Calculated properties

Crystal & Symmetry & Theory & Result \\
\hline
Ti$_{11}$Co$_{4}$Pd$_{9}$ & No. 65 & r2SCAN & average QTAIM atomic volume of Ti 10.1 Å^3; average QTAIM atomic volume of Co 14.8 Å^3; average QTAIM atomic volume of Pd 20.0 Å^3 \\
Sr2InAlTe5 & Cmc21 & r²SCAN+rVV10 & average QTAIM atomic volume of Sr 20.8 Å^3; average QTAIM atomic volume of In 20.9 Å^3; average QTAIM atomic volume of Al 8.3 Å^3; average QTAIM atomic volume of Te 44.9 Å^3 \\
Rh$_{2}$NbIn & No. 123 & r2SCAN & average QTAIM atomic volume of Rh 17.9 Å^3; average QTAIM atomic volume of Nb 13.4 Å^3; average QTAIM atomic volume of In 15.2 Å^3 \\
V2InC & R-3m & r2SCAN & average QTAIM atomic volume of V 10.1 Å^3; average QTAIM atomic volume of In 22.1 Å^3; average QTAIM atomic volume of C 11.3 Å^3 \\
Ba$_{2}$Mn$_{2}$Bi$_{2}$O & No. 194 & r²SCAN+rVV10 & average QTAIM atomic volume of Ba 28.1 Å^3; average QTAIM atomic volume of Mn 17.1 Å^3; average QTAIM atomic volume of Bi 46.7 Å^3; average QTAIM atomic volume of O 14.7 Å^3 \\
Rb2ReBr2Cl4 & I4/mmm & r²SCAN+rVV10 & average QTAIM atomic volume of Rb 27.3 Å^3; average QTAIM atomic volume of Re 13.8 Å^3; average QTAIM atomic volume of Br 34.2 Å^3; average QTAIM atomic volume of Cl 29.8 Å^3 \\
Ca2Pt2Zn & C2/c & r2SCAN & average QTAIM atomic volume of Ca 14.0 Å^3; average QTAIM atomic volume of Pt 29.3 Å^3; average QTAIM atomic volume of Zn 18.8 Å^3 \\
Na$_{2}$Co(SeO$_{4}$)$_{2}$·2H$_{2}$O & No. 2 & r²SCAN+U & average QTAIM atomic volume of Na 8.7 Å^3; average QTAIM atomic volume of Co 9.3 Å^3; average QTAIM atomic volume of H 1.5 Å^3; average QTAIM atomic volume of Se 8.2 Å^3; average QTAIM atomic volume of O 15.6 Å^3 \\
Ca3YV4O12 & Pm & r²SCAN+U & average QTAIM atomic volume of Ca 11.1 Å^3; average QTAIM atomic volume of Y 12.0 Å^3; average QTAIM atomic volume of V 6.9 Å^3; average QTAIM atomic volume of O 12.0 Å^3 \\
NiIr$_{4}$ZnGa$_{2}$ & No. 123 & r2SCAN & average QTAIM atomic volume of Ni 9.4 Å^3; average QTAIM atomic volume of Ir 17.3 Å^3; average QTAIM atomic volume of Zn 9.3 Å^3; average QTAIM atomic volume of Ga 9.6 Å^3 \\
SrPt$_{2}$Ga$_{5}$ & No. 71 & r2SCAN & average QTAIM atomic volume of Sr 18.8 Å^3; average QTAIM atomic volume of Pt 24.8 Å^3; average QTAIM atomic volume of Ga 16.6 Å^3 \\
Ca$_{2}$TiIr$_{4}$Si$_{3}$ & No. 115 & r2SCAN & average QTAIM atomic volume of Ca 12.6 Å^3; average QTAIM atomic volume of Ti 10.2 Å^3; average QTAIM atomic volume of Ir 24.9 Å^3; average QTAIM atomic volume of Si 12.3 Å^3 \\
C$_{4}$H$_{2}$N$_{2}$NiO$_{5}$S & No. 4 & r²SCAN+rVV10 & average QTAIM atomic volume of Ni 8.8 Å^3; average QTAIM atomic volume of C 6.6 Å^3; average QTAIM atomic volume of O 15.5 Å^3; average QTAIM atomic volume of N 12.7 Å^3; average QTAIM atomic volume of H 1.5 Å^3; average QTAIM atomic volume of S 18.5 Å^3 \\
Bi$_{2}$Po$_{2}$Se & No. 166 & r²SCAN+rVV10 & average QTAIM atomic volume of Bi 27.4 Å^3; average QTAIM atomic volume of Po 42.6 Å^3; average QTAIM atomic volume of Se 30.8 Å^3 \\
Na$_{2}$LiMnAs$_{2}$ & No. 72 & r2SCAN & average QTAIM atomic volume of Na 10.4 Å^3; average QTAIM atomic volume of Li 3.6 Å^3; average QTAIM atomic volume of Mn 14.6 Å^3; average QTAIM atomic volume of As 42.7 Å^3 \\
CsHIF & No. 8 & r²SCAN+rVV10 & average QTAIM atomic volume of Cs 38.9 Å^3; average QTAIM atomic volume of H 1.9 Å^3; average QTAIM atomic volume of I 58.9 Å^3; average QTAIM atomic volume of F 18.9 Å^3 \\